Computed values

compound; space group; case; observed; method; remark; result
tetragonal Al2Co3Si; P4/mmm, no. 123; Ga-for-Al substitution (GaAl), 1 in 8; -; DFT (r2SCAN); -; "D(E) averaged from about 0.4 eV below to about 0.4 eV above EF 0.320 states/eV per atom; spin polarisation in the vicinity of the Fermi level 49.42 %; net spin magnetisation per cell 5.876 μB; maximum atom-resolved spin moment 0.691 μB"
tetragonal Hf4Rh5Sc; P4/mmm, no. 123; (1 0 1) surface plane, 6.3 Å film; -; DFT (r2SCAN); -; "mean nearest-neighbor separation 2.592 Å; film thickness t from the outermost nuclear positions 5.481 Å; minimum interatomic distance 2.513 Å"
Al2O3; P63/mmc; (10-10) surface, 7.8 Å film; bulk Al2O3 (α (sapphire), R-3c): band gap 8.8 eV; hybrid DFT (HSE06); -; theoretical direct gap Eg,dir 4.461 eV
Pd4Ag; Immm; (010) surface, 7.8 Å film; -; HISS; -; work function φ 5.0 eV
ScAgH4Cr2O10; P-1; Nb substituting for Cr, 1 in 6; -; DFT (r2SCAN); -; "lattice parameter a 5.613 Å; unit-cell parameter b 6.029 Å; cell parameter along the c axis 7.315 Å; average distance from the impurity site to the 4 nearest atoms 1.851 Å; relative change in volume per atom 0.651 %"
Li2HCl; R-3m; (11-20) surface, 8.3 Å film; -; r²SCAN+D3(BJ); -; E_vac − E_CBM 1.4 eV
tetragonal Cu2InNi; P4/mmm, no. 123; -; -; DFT (r2SCAN); -; "lattice parameter a 3.703 Å; cell parameter along the c axis 3.894 Å"
CaNb3O6; Immm; V substituting for Nb (6-fold site), 1 in 12; -; DFT (r2SCAN); doubtful; "spin polarisation in the vicinity of the Fermi level 37.98 %; net spin magnetisation per cell 3.917 μB"